RPBE//r2SCAN+rVV10 predicts that butanethiol adsorbed on θ-TaN(0001), with a full layer of NH in the places of the next N (0.89 nm² supercell) (remark: not checked against measurements; a structure isn't fully relaxed; its electronic state is in doubt) has a non-dissociative adsorption energy (negative if bound) of 0.35 eV.
Measurements on C (diamond, Fd-3m) at ambient pressure find a = 3.56 Å. DFT (PBEsol) predicts that cubic C (space group No. 227) (at a constant hydrostatic tensile stress of 2 GPa) has a lattice parameter a of 3.560 Å.
DLPNO-CCSD(T)/CBS//B3LYP-D4 plus ωB97M-V/SMD solvation with no outer waters predicts that the aqueous equilibrium [Ag(NH3)3]⁺ + NH3 ⇌ [Ag(NH3)4]⁺ (remark: the same calculation in ωB97M-V/SMD missed its lab check; the method's mean absolute error on like measurements is 9.5 log units) has a log10 of the association constant at 25 °C of -2.0.
scalar-relativistic r2SCAN predicts that a neutral N atom interacting with a neutral Ba atom in vacuum (lowest unrestricted SCF solution located) has a ⟨S²⟩ value at R = 1.8 Å of 0.76.